{"compound": "Y₂Sc₂AlInN₆", "space_group": "P2/m", "method": "MACE-MPA-0 (machine-learned potential)", "remark": "doubtful: the cell and its end members may not have kept one structure", "energy of mixing from YScInN3 and YScAlN3 in the P2/m structure [meV/atom]": 38.95}